DFT results

- a Ge dangling bond (backed by three Ge) near the interface of GeO2 on Ge(001), 1.5 Å into the Ge from interface 2, total charge +1, reaction: Ge-H + H on an anion → bare Ge + H2: HISS (remark: one path at one site in one model; not checked against measurements) ETS − [E(DB⁰) + E(H₂, gas) + E(h⁺ at Ge VBM)] 0.44 eV